We ran HSE06 on a (10-10) film of Hf2Ni4ZnGa (about 10 Å thick, with Co for the outermost Ni) and found that its calculated band gap is 0.00 eV.

We ran WC on the neutral hydrogen interstitial (H_i) in double perovskite LiLa2SbO6 (40-atom cell) and found that its net spin moment of the cell is 1 μB and its largest spin moment on one atom is 0.272 μB.

When the (11-20) surface of Ba2AuCuAs2 (space group P-6m2) (11.0 Å film) is calculated with r2SCAN, the calculated band gap is 0.26 eV.

We ran PBEsol on Cs2BaCdHgS4 (space group Cm, No. 8) and found that its bulk modulus is 22 GPa.

When Ba2RhNi2 (space group R-3m, No. 166) is calculated with PBEsol+SOC, the density of states within about 0.2 eV of the Fermi level is 0.824 states/eV per atom.

We ran HSEsol on a (100) slab of Pd4Ag3Ga (space group I4/mmm, No. 139) (4.2 Å film) (remark: doubtful) and found that its work function is 4.72 eV.

We ran r2SCAN on zirconium substituting for neptunium (Zr_Np) in B1 neptunium monotelluride (1 in 16) and found that its density of states within about 0.4 eV of the Fermi level is 1.291 states/eV per atom, its spin polarisation near the Fermi level is 64.36 %, its net spin moment of the cell is 65.19 μB and its largest spin moment on one atom is 4.144 μB.

When Sr2SbBr (space group I41/amd) is calculated with PBEsol, the calculated smallest direct gap is 0.793 eV.

When Mn substituting for Cu (site 1 of 2) in YbCu2 (space group P63/mmc) (1 in 24) is calculated with PBEsol, the net spin moment of the cell is 3.74 μB and the largest spin moment on one atom is 3.155 μB.

When a neutral V vacancy in VHfNbC3 (space group P3m1) (24-atom cell, from the pure elements) is calculated with r2SCAN, the formation energy is 5.90 eV.

We ran HSE06 on a (11-20) slab of Cs2K2HgSb2 (space group R-3m, No. 166) (12.2 Å film) and found that its mean distance to the nearest neighbour is 3.240 Å, its distance between the film's outermost nuclei is 9.869 Å and its shortest distance between two atoms is 2.667 Å.

When a (110) slab of BaSr3S4 (space group P4/mmm, No. 123) (9.1 Å film) is calculated with HSE06, the electron affinity is 1.57 eV.

When Sr3Ca3As4P2 (space group P-62m) is calculated with r2SCAN, the volume is 27.9 Å³/atom.

We ran LDA on silicon substituting for chromium (Si_Cr) in rock-salt chromium nitride (space group Fm-3m, No. 225) (1 in 16) (remark: not the ground state) and found that its density of states within about 0.4 eV of the Fermi level is 1.042 states/eV per atom, its spin polarisation near the Fermi level is 37.79 % and its largest spin moment on one atom is 1.559 μB.

When P substituting for O (4-fold site) in SrSnO3 (space group Imma) (16.7% P) is calculated with optB88-vdW+SOC, the net spin moment of the cell is 0.998 μB, the largest spin moment on one atom is 0.346 μB and the largest orbital moment on one atom, in size is 0.002 μB.

We ran r2SCAN on a (11-20) slab of BaSrSeTe (space group R3m, No. 160) (4.6 Å film) and found that its electron affinity is 1.76 eV.

We ran mBEEF on GaAl3N2Sb2 (space group Cmm2, No. 35) and found that its calculated band gap is 0.00 eV.

When tellurium substituting for zinc (Te_Zn) in zinc-blende ZnS (1 in 16) is calculated with DD-RSH-CAM, the calculated widest gap near the Fermi level is 2.722 eV and the calculated gap between filled and empty levels is 2.722 eV. Experimentally, undoped ZnS (β, F-43m) has a band gap of 3.6 eV (0 K).

When Y2NiAl8 (space group P4/mmm) is calculated with rMS-RPBEl, the density of states within about 0.4 eV of the Fermi level is 0.307 states/eV per atom.

We ran HSE06 on lithium substituting for copper (Li_Cu) in Ca4Cu (space group Cc, No. 9) (1 in 6) and found that its density of states within about 0.4 eV of the Fermi level is 0.752 states/eV per atom.

When a (010) slab of RbBr2Cl (space group Cm, No. 8) (12.8 Å film) is calculated with HSE06, the electron affinity is 3.92 eV.

When a neutral Se interstitial in NaCr5Se8 (space group C2/m) (28-atom cell) is calculated with r²SCAN+rVV10, the net spin moment of the cell is 30 μB and the largest spin moment on one atom is 3.234 μB.

We ran r²SCAN+D3(BJ) on a (100) slab of sodium monouranate (space group Pbam, No. 55) (8.5 Å film) and found that its calculated band gap is 1.82 eV.

We ran PBEsol on a (101) slab of Ag2Cu3 (about 8 Å thick, with Ti for the outermost Ag) and found that its work function is 4.07 eV.